DFT results

According to r2SCAN, an O atom (bonded to 2 Ga and 1 Zn; 2.40 Å from the defect) at interstitial H (charge +1; as a hydroxyl; nearest metals Ga at 2.5 Å, In at 2.8 Å, In at 2.9 Å, In at 3.0 Å and In at 3.0 Å) in underdense amorphous InGaZnO₄ of density 4.75 g/cm³ (remark: not checked against measurements; a learned potential made the glass; includes a lasting rearrangement of the glass; without the cell's charged background, about 0.2 eV higher per unit of positive charge; with the core hole its sign may differ) has an initial-state ΔBE(O 1s) vs. the O mean in the defect-free film of -0.07 eV and an initial-state O 1s core-level shift (CLS) from the same atom's binding energy in the pristine structure of 0.05 eV.